formula  case  method  remark  q_TS(Li) of the reacting atom (Bader) [e]  q_TS(F) of the reacting atom (Bader) [e]  q_TS(Si) of the reacting atom (Bader) [e]  q_TS(Cl) of the reacting atom (Bader) [e]
LiF(100)  ligand transfer F* + SiH2Cl2 → Cl* + SiH2FCl, which hands Cl to a top Li atom (originally bonded to 5 F), 1.18 nm² cell  r2SCAN+rVV10  the saddle may be that of another motion  0.91  -0.91  2.98  -0.80